Q: What does the RPA on the spins' coupling (on r2SCAN+U's orbitals) give for NiCr$_{2}$O$_{4}$ (space group Imma)?
A: The RPA ferromagnetic stabilization energy is -49 meV per magnetic atom.

Task: estimate the the RPA on the spins' coupling (on r2SCAN+U's orbitals) result for alpha-SrMnO$_{3}$ (space group P6$_{3}$/mmc).
Answer: RPA ferromagnetic stabilization energy -104 meV per magnetic atom

Task: estimate the the RPA on the spins' coupling (on r2SCAN+U's orbitals) result for Ni2Mo3Cl14 (space group C2/m).
Answer: RPA ferromagnetic stabilization energy -38 meV per magnetic atom

Q: What does the RPA on the spins' coupling (on r2SCAN+U's orbitals) give for (H$_{3}$O)Fe$_{2}$O(AsF$_{6}$)$_{4}$F (space group Pmn2$_{1}$)?
A: The RPA ferromagnetic stabilization energy is -204 meV per magnetic atom.

Task: estimate the the RPA on the spins' coupling (on r2SCAN+U's orbitals) result for CuFeO$_{2}$ (space group Pna2$_{1}$).
Answer: RPA ferromagnetic stabilization energy -227 meV per magnetic atom and exchange coupling J through a single anion (RPA) -56.8 meV